Relaxed structures from a DFT study of the reaction PH2C(CH3)3(g) → PHC(CH3)3* + H* (dissociative adsorption; PHC(CH3)3 goes to the Ga atom and H to the P atom) at two bonded surface atoms (bare Ga and bare P) on clean GaP(110)

They can include metastable forms, forms that only their symmetry keeps from distorting, and reference structures, such as a clean host or a free molecule. Many lattices were held, and may come from another functional. Learned potentials proposed many of the starting structures, and made any amorphous part.

A slab (4 C, 30 Ga, 23 H and 31 P atoms), relaxed in r2SCAN+rVV10 with the first 24 atoms held:
88
Lattice="11.5332 0 0 0 10.8736 0 0 0 27.5" pbc="T T F"
H 1.922 3.625 6
H 5.767 3.625 6
H 9.611 3.625 6
H 1.922 9.062 6
H 5.767 9.062 6
H 9.611 9.062 6
H 0 0.534 6.114
H 3.844 0.534 6.114
H 7.689 0.534 6.114
H 0 5.97 6.114
H 3.844 5.97 6.114
H 7.689 5.97 6.114
P 0 1.359 7.282
P 3.844 1.359 7.282
P 7.689 1.359 7.282
Ga 1.922 2.718 7.282
Ga 5.767 2.718 7.282
Ga 9.611 2.718 7.282
P 0 6.796 7.282
P 3.844 6.796 7.282
P 7.689 6.796 7.282
Ga 1.922 8.155 7.282
Ga 5.767 8.155 7.282
Ga 9.611 8.155 7.282
P 1.922 4.014 9.218
P 5.767 4.003 9.229
P 9.61 4.009 9.221
Ga 3.849 5.369 9.177
Ga 7.685 5.366 9.172
Ga 11.532 5.369 9.175
P 1.923 9.448 9.217
P 5.766 9.452 9.214
P 9.611 9.452 9.214
Ga 0.002 10.811 9.179
Ga 3.844 10.813 9.176
Ga 7.688 10.814 9.182
P 0.003 1.277 11.129
P 3.843 1.282 11.119
P 7.688 1.28 11.133
Ga 1.923 2.65 11.12
Ga 5.766 2.649 11.147
Ga 9.612 2.643 11.125
P 3.844 6.709 11.128
P 7.687 6.711 11.115
P 11.529 6.702 11.127
Ga 1.917 8.073 11.11
Ga 5.766 8.084 11.11
Ga 9.611 8.078 11.105
P 1.925 9.455 13.03
P 5.763 9.482 13.024
P 9.603 9.469 13.023
P 1.927 4.016 13.06
P 5.765 4.004 13.077
P 9.606 4.015 13.059
Ga 0 5.37 13.116
Ga 3.858 5.376 13.113
Ga 7.676 5.374 13.088
Ga 0 10.812 13.109
Ga 3.837 10.836 13.096
Ga 7.684 10.846 13.13
Ga 5.764 7.739 14.531
Ga 9.63 7.727 14.532
Ga 1.92 2.252 14.573
Ga 9.599 2.261 14.583
Ga 1.92 7.719 14.557
Ga 5.767 2.448 14.826
P 3.836 1.114 15.139
P 7.696 6.608 15.115
P 7.684 1.134 15.179
P 11.526 1.126 15.167
P 0.001 6.58 15.167
P 3.854 6.594 15.161
P 5.4 3.325 17.126
H 8.165 4.398 17.146
H 4.098 3.839 17.312
H 6.286 6.136 17.414
H 5.222 2.066 17.735
H 8.13 2.894 18.097
C 7.89 3.962 18.111
C 6.412 4.207 18.425
C 6.085 5.698 18.393
H 5.039 5.886 18.651
H 8.506 4.438 18.882
H 6.717 6.213 19.125
C 6.053 3.627 19.795
H 6.303 2.565 19.866
H 4.989 3.749 20.021
H 6.622 4.161 20.564

A slab (4 C, 30 Ga, 23 H and 31 P atoms), relaxed in r2SCAN+rVV10 with the first 24 atoms held:
88
Lattice="11.5332 0 0 0 10.8736 0 0 0 27.5" pbc="T T F"
H 1.922 3.625 6
H 5.767 3.625 6
H 9.611 3.625 6
H 1.922 9.062 6
H 5.767 9.062 6
H 9.611 9.062 6
H 0 0.534 6.114
H 3.844 0.534 6.114
H 7.689 0.534 6.114
H 0 5.97 6.114
H 3.844 5.97 6.114
H 7.689 5.97 6.114
P 0 1.359 7.282
P 3.844 1.359 7.282
P 7.689 1.359 7.282
Ga 1.922 2.718 7.282
Ga 5.767 2.718 7.282
Ga 9.611 2.718 7.282
P 0 6.796 7.282
P 3.844 6.796 7.282
P 7.689 6.796 7.282
Ga 1.922 8.155 7.282
Ga 5.767 8.155 7.282
Ga 9.611 8.155 7.282
P 1.923 4.02 9.211
P 5.768 4.004 9.235
P 9.61 4.01 9.221
Ga 3.853 5.371 9.177
Ga 7.686 5.369 9.176
Ga 11.529 5.371 9.173
P 1.924 9.447 9.219
P 5.769 9.446 9.219
P 9.608 9.451 9.214
Ga 0 10.808 9.176
Ga 3.848 10.806 9.166
Ga 7.687 10.814 9.177
P -0.001 1.286 11.122
P 3.851 1.3 11.091
P 7.688 1.287 11.117
Ga 1.918 2.652 11.103
Ga 9.607 2.654 11.131
P 3.849 6.697 11.135
P 7.694 6.698 11.13
P 11.525 6.707 11.121
Ga 1.921 8.062 11.107
Ga 5.774 8.066 11.109
Ga 9.607 8.083 11.108
Ga 5.781 2.667 11.172
P 1.925 4.045 13.029
P 1.914 9.459 13.023
P 5.784 9.462 13.024
P 9.599 9.485 13.018
Ga 3.852 10.777 12.986
P 5.778 3.964 13.135
P 9.605 4.01 13.074
Ga 3.895 5.37 13.133
Ga 7.664 5.369 13.124
Ga 11.517 5.388 13.11
Ga 11.531 10.824 13.094
Ga 7.678 10.87 13.112
Ga 1.917 7.709 14.535
Ga 5.767 7.721 14.549
Ga 9.615 7.743 14.53
Ga 9.596 2.247 14.597
Ga 1.805 2.336 14.562
P 3.898 1.352 14.851
P 7.702 1.098 15.169
P 11.526 1.107 15.188
Ga 5.951 2.682 15.154
P 3.839 6.602 15.164
P 7.703 6.612 15.151
P 11.525 6.593 15.154
H 3.698 0.463 15.936
H 5.965 5.045 16.789
P 5.363 3.806 17.131
H 8.365 2.987 17.193
H 8.212 4.639 17.808
H 6.717 1.183 17.93
C 8.066 3.586 18.058
C 6.62 3.301 18.453
C 6.43 1.819 18.773
H 8.742 3.332 18.884
H 5.389 1.6 19.033
H 6.365 5.207 19.489
H 7.055 1.539 19.628
C 6.267 4.136 19.689
H 5.244 3.945 20.023
H 6.949 3.884 20.51

A slab (4 C, 30 Ga, 23 H and 31 P atoms), relaxed in r2SCAN+rVV10 with the first 24 atoms held:
88
Lattice="11.5332 0 0 0 10.8736 0 0 0 27.5" pbc="T T F"
H 1.922 3.625 6
H 5.767 3.625 6
H 9.611 3.625 6
H 1.922 9.062 6
H 5.767 9.062 6
H 9.611 9.062 6
H 0 0.534 6.114
H 3.844 0.534 6.114
H 7.689 0.534 6.114
H 0 5.97 6.114
H 3.844 5.97 6.114
H 7.689 5.97 6.114
P 0 1.359 7.282
P 3.844 1.359 7.282
P 7.689 1.359 7.282
Ga 1.922 2.718 7.282
Ga 5.767 2.718 7.282
Ga 9.611 2.718 7.282
P 0 6.796 7.282
P 3.844 6.796 7.282
P 7.689 6.796 7.282
Ga 1.922 8.155 7.282
Ga 5.767 8.155 7.282
Ga 9.611 8.155 7.282
P 1.923 4.013 9.218
P 5.766 4.004 9.226
P 9.609 4.012 9.219
Ga 3.848 5.367 9.173
Ga 7.683 5.368 9.175
Ga 11.532 5.369 9.174
P 9.61 9.45 9.214
P 1.922 9.451 9.214
P 5.766 9.452 9.214
Ga 3.845 10.813 9.179
Ga 7.689 10.812 9.178
Ga 11.531 10.81 9.176
P 0.001 1.28 11.122
P 3.844 1.278 11.128
P 7.688 1.282 11.122
Ga 1.925 2.646 11.115
Ga 5.765 2.648 11.141
Ga 9.61 2.647 11.118
P 3.843 6.709 11.119
P 7.686 6.708 11.125
P 11.532 6.704 11.124
Ga 1.919 8.076 11.103
Ga 5.765 8.08 11.105
Ga 9.609 8.074 11.103
P 1.926 9.463 13.02
P 5.765 9.479 13.019
P 9.604 9.471 13.015
P 1.926 4.013 13.056
P 5.765 3.994 13.068
P 9.605 4.018 13.056
Ga 0 5.37 13.108
Ga 3.86 5.369 13.093
Ga 7.67 5.37 13.106
Ga 0 10.815 13.096
Ga 3.843 10.839 13.122
Ga 7.683 10.844 13.11
Ga 1.912 7.723 14.533
Ga 5.77 7.739 14.528
Ga 9.632 7.734 14.53
Ga 1.926 2.252 14.575
Ga 9.602 2.256 14.568
Ga 5.759 2.451 14.844
P 3.846 6.602 15.133
P 7.701 6.617 15.138
P 3.842 1.121 15.166
P 7.683 1.129 15.154
P 11.528 1.123 15.158
P 0.001 6.583 15.158
H 5.996 5.166 16.784
P 5.585 3.823 16.883
H 4.232 3.982 17.244
H 8.249 2.649 17.531
H 6.262 1.148 17.96
H 8.22 4.36 18.015
C 7.896 3.351 18.291
C 6.377 3.268 18.466
C 5.941 1.83 18.751
H 4.854 1.751 18.854
H 8.378 3.089 19.239
H 6.22 5.239 19.396
C 5.925 4.204 19.589
H 6.394 1.498 19.691
H 4.841 4.175 19.728
H 6.395 3.89 20.528

A slab (4 C, 30 Ga, 23 H and 31 P atoms), relaxed in r2SCAN+rVV10 with the first 24 atoms held:
88
Lattice="11.5332 0 0 0 10.8736 0 0 0 27.5" pbc="T T F"
H 1.922 3.625 6
H 5.767 3.625 6
H 9.611 3.625 6
H 1.922 9.062 6
H 5.767 9.062 6
H 9.611 9.062 6
H 0 0.534 6.114
H 3.844 0.534 6.114
H 7.689 0.534 6.114
H 0 5.97 6.114
H 3.844 5.97 6.114
H 7.689 5.97 6.114
P 0 1.359 7.282
P 3.844 1.359 7.282
P 7.689 1.359 7.282
Ga 1.922 2.718 7.282
Ga 5.767 2.718 7.282
Ga 9.611 2.718 7.282
P 0 6.796 7.282
P 3.844 6.796 7.282
P 7.689 6.796 7.282
Ga 1.922 8.155 7.282
Ga 5.767 8.155 7.282
Ga 9.611 8.155 7.282
P 1.923 4.014 9.216
P 5.765 4.004 9.229
P 9.608 4.013 9.218
Ga 3.848 5.368 9.174
Ga 7.682 5.368 9.174
Ga 11.531 5.368 9.172
P 9.609 9.449 9.214
P 1.922 9.45 9.214
P 5.766 9.451 9.214
Ga 3.845 10.813 9.178
Ga 7.688 10.812 9.178
Ga 11.531 10.81 9.176
P 0 1.286 11.118
P 3.844 1.284 11.123
P 7.688 1.286 11.119
Ga 1.925 2.651 11.115
Ga 9.609 2.651 11.119
P -0.001 6.699 11.124
P 3.845 6.703 11.125
P 7.685 6.702 11.127
Ga 1.92 8.07 11.1
Ga 5.765 8.076 11.102
Ga 9.61 8.068 11.098
Ga 5.765 2.653 11.15
P 1.924 9.468 13.007
P 5.766 9.485 13.009
P 9.609 9.469 13.003
P 1.927 4.014 13.06
P 5.766 3.983 13.097
P 9.604 4.015 13.062
Ga -0.001 5.369 13.112
Ga 3.863 5.367 13.109
Ga 7.668 5.368 13.113
Ga 0 10.818 13.086
Ga 3.842 10.839 13.107
Ga 7.692 10.84 13.098
Ga 1.906 7.737 14.527
Ga 9.631 7.741 14.524
Ga 5.767 7.753 14.524
Ga 1.922 2.249 14.574
Ga 9.602 2.247 14.57
Ga 5.762 2.409 14.864
P 3.841 6.628 15.134
P 7.697 6.634 15.132
P 3.83 1.103 15.16
P 7.696 1.1 15.151
P 11.53 1.114 15.155
P 0.001 6.592 15.156
P 5.793 3.766 16.904
H 6.879 4.669 16.904
H 4.723 4.685 16.957
H 7.008 1.286 18.055
H 4.45 1.415 18.11
H 7.982 2.68 18.541
C 5.828 3.038 18.613
C 7.054 2.135 18.74
H 3.654 2.866 18.741
C 4.543 2.234 18.827
H 6.821 4.781 19.484
H 5.051 4.862 19.536
C 5.911 4.191 19.617
H 4.555 1.808 19.836
H 7.107 1.75 19.765
H 5.922 3.778 20.633
